Computed values

Crystal & Space group & Method & Result \\
\hline
monoclinic NiFe$_2$(PO$_4$)$_2$ & P2$_1$/c, No. 14 & r2SCAN+U & μ_0M_s 0.16 T \\
tetragonal La$_5$Al$_2$Ge & I4/mcm, No. 140 & r2SCAN & μ_0M_s 0.011 T; Fermi-level spin polarization 13 % \\
tetragonal BaAcMnO$_4$ & I4mm, No. 107 & r2SCAN+U & μ_0M_s 0.45 T; Fermi-level spin polarization 100 % \\
tetragonal Ca$_8$InN$_4$ & I4/m, No. 87 & r2SCAN & μ_0M_s 0.040 T; Fermi-level spin polarization -28 % \\
rhombohedral Nb$_4$MoSe$_{10}$ & R3m, No. 160 & r2SCAN+rVV10 & μ_0M_s 0.12 T; Fermi-level spin polarization -66 % \\
orthorhombic In$_2$CrSe$_4$ & Imma, No. 74 & r2SCAN+rVV10 & μ_0M_s 0.25 T; Fermi-level spin polarization 42 % \\
tetragonal Cr$_4$Ni$_{15}$Zn & P4/mmm, No. 123 & r2SCAN & μ_0M_s 0.38 T; Fermi-level spin polarization 88 % \\
tetragonal Mn$_2$CoInC & P4/mmm, No. 123 & r2SCAN & μ_0M_s 1.41 T; Fermi-level spin polarization -28 % \\